Computed values

VRuAg2(101) surface [P4/nmm], 8.6 Å thick | PBEsol | work function: 4.4 eV
TaSnSSe3 [Pm], freestanding sheet, 1L nanosheet | rVV10 | density of states within about 0.2 eV of the Fermi level: 0.385 states/eV per atom
SrCa3Zn [Cm] | PBEsol | density of states within about 0.4 eV of the Fermi level: 1.171 states/eV per atom
BaPdGe2(10-10) surface [R-3m], 12.4 Å thick | PBEsol | surface energy: 0.9 J/m²
ZnInGeAs3(010) surface [Cm], 4.1 Å thick | r2SCAN+D3(BJ)-ATM | ionization energy: 5.3 eV
CsNaTe [P4/nmm], (100) surface, 7.9 Å film | r2SCAN+D4 | calculated smallest direct gap: 2.109 eV
ZrTiPt10 [C2/m] | SCAN+rVV10 | calculated band gap: 0.0 eV
Na3Ca3AlP4 [P6_3mc], neutral P self-interstitial, 44-atom supercell | HSE06 | calculated gap between filled and empty levels: 0.722 eV | net spin moment of the cell: 1 μB | largest spin moment on one atom: 0.248 μB
Pd2AuIn2 [P4/mbm] | PBEsol (remark: without LO-TO splitting) | highest zone-center phonon: 228 cm⁻¹
Sc2In3AlN6 [P31m] | SCAN (remark: doubtful: it includes the strain energy of another functional's geometry) | formation energy: -0.9 eV per atom
NaCu3ZrTeSeS2 [Cm] | LMBJ | electron effective mass: 1.24 electron masses
ScRuPtSn [I-4m2], (100) surface, 8.6 Å film | r2SCAN | density of states within about 0.2 eV of the Fermi level: 0.441 states/eV per atom
AlIn3Ga4P6Sb2 [Pm] | PET-OMat-S (machine-learned potential) | bulk modulus: 59 GPa
Sn3GeSe4 [Pmn2_1], As replacing Se (site 2 of 3), 1 of 16 replaced | PBEsol | calculated gap between filled and empty levels: 0.000 eV | calculated widest gap near the Fermi level: 0.290 eV
Ta2Nb7 [C2/m] | r2SCAN | shortest distance between two atoms: 2.826 Å
SrCaSiO4 [P2_1/m], neutral Li at an interstitial site, 28-atom supercell | r2SCAN | largest shift of a host atom: 0.320 Å